DFT results

r2SCAN predicts that BiNi (space group Fm-3m) (same cell size and shape as CuBi) has a density of states N(E) averaged over approximately EF ± 0.2 eV of 0.692 states/eV per atom, a mean Fermi velocity ⟨vF⟩ of 8.152 10⁵ m/s and a largest atomic spin magnetic moment of 0.000 Bohr magnetons. PBE gives GePt₂Si (space group P2₁) an avg. 1NN shell distance (Pt site) of 2.889 Å.